1. rhombohedral Ba3Ag2 intermetallic (space group R-3), Li_Ag center, 1/12 substitution: r2SCAN meta-GGA a 10.58 Å, cell length c 19.43 Å, mean distance between the dopant and the closest atom 2.840 Å, relative variation of the volume per atom 1.370 %
2. monoclinic hafnium titanium selenide (HfTiSe4) (space group P2/m): r²SCAN+D3(BJ) a 6.112 Å, b-axis length 3.653 Å, cell length c 6.328 Å